Simulation summary

- BaZnSn3 in I4mm: DFT-r2SCAN compression modulus 46 GPa
- Mn2VO5 in C2/c: r2SCAN+U compression modulus 113 GPa
- SrCaCd4 in P6/mmm: DFT-r2SCAN compression modulus 36 GPa
- Zn3Al2Te6 in C2: r2SCAN+rVV10 compression modulus 42 GPa
- Sc2NiS in R-3m: DFT-r2SCAN compression modulus 97 GPa
- Bi4Te5S in R-3m: r2SCAN+rVV10 compression modulus 30 GPa
- HgTeSe2 in C2/m: r2SCAN+rVV10 compression modulus 34 GPa
- TiVO3 in R-3: DFT-r2SCAN compression modulus 205 GPa
- Zr3Ti2Ge3 in P6_3/mcm: r2SCAN+rVV10 compression modulus 137 GPa
- CoV2S4 in C2/m: DFT-r2SCAN compression modulus 80 GPa
- K4Bi2O5 in P-1: DFT-r2SCAN compression modulus 31 GPa
- antiperovskite Ca3SnO in Pm-3m: DFT-r2SCAN compression modulus 60 GPa
- HgBeSe2 in I-42d: DFT-r2SCAN compression modulus 63 GPa
- barium lutetium tantalate (Ba2LuTaO6) in Fm-3m: r2SCAN+U compression modulus 157 GPa
- MgHfN2 in I4_1/amd: DFT-r2SCAN compression modulus 206 GPa
- YCd4 in Imma: r2SCAN+rVV10 compression modulus 64 GPa